{"compound": "rock salt tantalum nitride", "method": "rSCAN", "remark": "doubtful", "⟨v_F⟩ [10⁵ m/s]": 10.68}
{"compound": "Ru2CoNiSi8", "space_group": "Cm", "method": "PET-OMat-S (machine-learned potential)", "remark": "without LO-TO splitting", "ω_max(Γ) [1/cm]": 397}
{"compound": "MoS7SeW3", "space_group": "P3m1", "system": "-1.5% [1-100] uniaxial strain", "method": "PBE+D3(BJ)", "remark": "doubtful", "CBM effective mass [m₀]": 0.57}
{"compound": "palladium thiophosphate", "space_group": "P-3m1", "system": "+3% [1-100] uniaxial strain", "method": "rev-vdW-DF2", "calculated E_g^dir [eV]": 1.434}
{"compound": "magnesite (magnesium carbonate)", "space_group": "R-3c", "method": "r²SCAN+rVV10", "CBM effective mass [m₀]": 1.19}
{"compound": "AlIn2PSb2", "space_group": "P3m1", "method": "DFT (PBEsol)", "mass density [g/cm³]": 4.969, "average nearest-neighbor distance [Å]": 2.590, "unit-cell edge length a [Å]": 4.377, "length of lattice vector c [Å]": 10.70, "⟨d⟩ from the P site to its 4 NNs [Å]": 2.567}
{"compound": "LiCu3Al4O8", "space_group": "C2", "system": "-1% biaxial strain in the (010) plane", "method": "rigid-ion Morse (force field)", "energy relative to the unstrained structure [meV/atom]": 1.672, "average of the two in-plane principal stresses (tension taken as positive) [GPa]": -2.802}
{"compound": "γ-copper(I) iodide", "space_group": "F-43m", "method": "GFN1-xTB (tight binding)", "K_0 [GPa]": 53, "experiment": "bulk modulus = 35.5 GPa"}